Simulation summary

DFT (PBEsol) gives the (100) surface of V5Sn [Cmmm] (4.3 Å film) a surface energy σ of 2.19 J/m².

r2SCAN+SOC gives the (110) surface of PtRh4Ti5 [#123] (8.2 Å slab) (remark: doubtful: it includes the strain energy of another functional's geometry) a surface energy σ of 2.06 J/m².

PET-MAD-S 1.6 (machine-learned potential) gives the (010) surface of Sr2GeNAs [#11] (7.9 Å slab) a surface energy σ of 0.56 J/m².

DFT (PBEsol) gives the (100) surface of Hf4MgN5 [#87] (10.6 Å slab) a surface energy σ of 2.32 J/m².

AM05 predicts that the (001) surface of Ca2PN3 [Cmce] (11.2 Å film) (remark: doubtful: it includes the strain energy of another functional's geometry) has a surface energy σ of 1.18 J/m².

EAM (force field) predicts that the (10-11) surface of NiCo [#164] (8.2 Å slab) has a surface energy σ of 3.56 J/m².

r2SCAN meta-GGA gives the (010) surface of CdSnAsSb [Cc] (13.4 Å film) a surface energy σ of 0.49 J/m².

WC gives the (100) surface of AlAuNb [#107] (8.9 Å slab) (remark: doubtful: it includes the strain energy of another functional's geometry) a surface energy σ of 1.97 J/m².

PET-OMat-S+D3(BJ) (machine-learned potential) predicts that the (010) surface of Al3GaInSb5 [#8] (8.8 Å slab) has a surface energy σ of 0.68 J/m².

r2SCAN+D3(BJ) gives the (100) surface of InAu2Pd [#119] (10.3 Å slab) a surface energy σ of 1.45 J/m².

HSE06 hybrid DFT predicts that the (101) surface of PdSe (palladium(II) selenide) [#131] (9.5 Å slab) (remark: doubtful: it includes the strain energy of another functional's geometry) has a surface energy σ of 0.57 J/m².

r2SCAN meta-GGA gives the (110) surface of MnPdGa2 [P4/mmm] (7.9 Å film) (remark: doubtful: it includes the strain energy of another functional's geometry) a surface energy σ of 1.10 J/m².

HSE06 hybrid DFT gives the (001) surface of IrCs2OCl5 [#63] (8.6 Å slab) a surface energy σ of 0.07 J/m².

DFT (PBEsol) gives the (001) surface of Cd4MgO5 [#87] (9.2 Å slab) a surface energy σ of 0.70 J/m².

r2SCAN+rVV10 gives the (11-20) surface of Ni3Si4 [R-3m] (9.0 Å film) (remark: doubtful: it includes the strain energy of another functional's geometry) a surface energy σ of 1.99 J/m².

vdW-DF-C09 predicts that the (110) surface of In3Ir [#62] (8.3 Å slab) (remark: doubtful: it includes the strain energy of another functional's geometry) has a surface energy σ of 1.16 J/m².